{"compound": "C4 Hf3 Ta1(01-18) slab", "space_group": "R-3m, rhombohedral", "system": "slab: large", "method": "RPBE", "ΔE_H (RPBE) [eV]": -0.26}
{"compound": "Hg1 Ta3 Ti1(001) slab", "space_group": "P4/nmm, tetragonal", "method": "RPBE", "ΔE_H (RPBE) [eV]": 0.42, "RPBE adsorption energy of OH [eV]": 0.69, "RPBE ΔΔE_ads (H − OH) [eV]": -0.27}
{"compound": "Mo2 N6 Nb5 Pd2(0001) slab", "space_group": "P3m1, trigonal", "method": "RPBE", "ΔE_H (RPBE) [eV]": -0.20}
{"compound": "LaNiZn", "space_group": "Pnma", "system": "(101) surface", "method": "RPBE", "ΔE_H (RPBE) [eV]": -0.68, "ΔE_N (RPBE) [eV]": -0.95, "RPBE adsorption energy of H relative to that of N [eV]": 0.27}
{"compound": "Al1 B4 Co4(001) slab", "space_group": "Immm, orthorhombic", "method": "RPBE", "ΔE_H (RPBE) [eV]": -0.15, "ΔE_S (RPBE) [eV]": -1.89, "RPBE adsorption energy of H relative to that of S [eV]": 1.74}
{"compound": "B2 Ru2 Th1(110) slab", "space_group": "Fddd, orthorhombic", "system": "slab: large", "method": "RPBE", "ΔE_H (RPBE) [eV]": -0.80, "ΔE_N (RPBE) [eV]": -1.48, "RPBE adsorption energy of H relative to that of N [eV]": 0.69}
{"compound": "Fe9 Zn1(001) slab", "space_group": "Cmmm, orthorhombic", "method": "RPBE", "ΔE_H (RPBE) [eV]": -0.58, "ΔE_N (RPBE) [eV]": -1.04, "RPBE adsorption energy of H relative to that of N [eV]": 0.46}
{"compound": "InRh12Sb10Se13", "space_group": "P1", "system": "(101) surface", "method": "RPBE", "ΔE_H (RPBE) [eV]": -0.14}
{"compound": "Co1 In6 Ir1(110) slab", "space_group": "Cmmm, orthorhombic", "method": "RPBE", "ΔE_H (RPBE) [eV]": -0.38, "ΔE_S (RPBE) [eV]": -1.00, "RPBE adsorption energy of H relative to that of S [eV]": 0.62}
{"compound": "Pd11Ge2Te2", "space_group": "Fd-3m", "method": "RPBE", "ΔE_H (RPBE) [eV]": -0.39}
{"compound": "Cu47 Ge6 Ni1(001) slab", "space_group": "Pm, monoclinic", "method": "RPBE", "remark": "relaxed again to a volume 9% larger than its try's", "ΔE_H (RPBE) [eV]": -0.21, "RPBE adsorption energy of OH [eV]": -0.14, "RPBE ΔΔE_ads (H − OH) [eV]": -0.07}
{"compound": "CuPtS2", "space_group": "Pmmm", "system": "(011) surface, slab: large", "method": "RPBE", "ΔE_H (RPBE) [eV]": -0.44, "ΔE_S (RPBE) [eV]": -0.40, "RPBE adsorption energy of H relative to that of S [eV]": -0.04}
{"compound": "Au11 Mg6 Re1 Sc6 Sn12(100) slab", "space_group": "Pm, monoclinic", "method": "RPBE", "ΔE_H (RPBE) [eV]": -0.16, "ΔE_S (RPBE) [eV]": -1.41, "RPBE adsorption energy of H relative to that of S [eV]": 1.24}
{"compound": "Mg2Cu3Si", "space_group": "P4132", "system": "(100) surface, slab: large", "method": "RPBE", "ΔE_H (RPBE) [eV]": -0.29}
{"compound": "N1 Sb3 Zr5", "space_group": "P6₃/mcm, hexagonal", "system": "slab: large", "method": "RPBE", "ΔE_H (RPBE) [eV]": -0.85}
{"compound": "S2 Sc5 Se6(01-12) slab", "space_group": "R-3m, rhombohedral", "method": "RPBE", "ΔE_H (RPBE) [eV]": 0.10}
{"compound": "Cu1 Ga2 Ta1(111) slab", "space_group": "P4/mmm, tetragonal", "method": "RPBE", "ΔE_H (RPBE) [eV]": -0.43, "RPBE adsorption energy of OH [eV]": -0.88, "RPBE ΔΔE_ads (H − OH) [eV]": 0.44}
{"compound": "Au2 Cu3(105) slab", "space_group": "I4/mmm, tetragonal", "system": "slab: large", "method": "RPBE", "ΔE_H (RPBE) [eV]": -0.12, "ΔE_Cl (RPBE) [eV]": -0.88, "RPBE adsorption energy of H relative to that of Cl [eV]": 0.76}
{"compound": "Ba1 Mg1 Si1(001) slab", "space_group": "P4/nmm, tetragonal", "system": "slab: large", "method": "RPBE", "ΔE_H (RPBE) [eV]": 0.31, "RPBE adsorption energy of CO [eV]": -0.38, "RPBE ΔΔE_ads (H − CO) [eV]": 0.69}
{"compound": "Cu1 Li1 Ni1 Si1(110) slab", "space_group": "F-43m, cubic", "method": "RPBE", "ΔE_H (RPBE) [eV]": -0.41}
{"compound": "Al5 Co2 Fe2 Ni1(0001) slab", "space_group": "R3m, rhombohedral", "method": "RPBE", "ΔE_H (RPBE) [eV]": -0.73, "ΔE_N (RPBE) [eV]": -0.04, "RPBE adsorption energy of H relative to that of N [eV]": -0.69}
{"compound": "Cd3 Pd2", "space_group": "P2/m, monoclinic", "method": "RPBE", "remark": "relaxed again to a volume 10% larger than its try's", "ΔE_H (RPBE) [eV]": -0.08}
{"compound": "As1 Si1 V1(001) slab", "space_group": "P4/nmm, tetragonal", "system": "slab: large", "method": "RPBE", "ΔE_H (RPBE) [eV]": 0.13, "RPBE adsorption energy of OH [eV]": 0.50, "RPBE ΔΔE_ads (H − OH) [eV]": -0.37}
{"compound": "Ge3 Mn3 Ni1(101) slab", "space_group": "Pnma, orthorhombic", "system": "slab: large", "method": "RPBE", "ΔE_H (RPBE) [eV]": -0.55, "ΔE_S (RPBE) [eV]": -1.64, "RPBE adsorption energy of H relative to that of S [eV]": 1.10}